First-principles data

We ran DD-RSH-CAM on a Se atom occupying a Te lattice site in rhombohedral Bi3 Sb1 Te6 (R-3m) (alloy with ordered site occupancy, 3a crystallographic site with 6 adjacent bismuth atoms, 3.26 Å away on average) and found that its Se–Bi nearest-neighbour bond length for charge 0 is 3.15 Å and its magnitude of the Se displacement from its lattice site for defect charge 0 is 0.00 Å.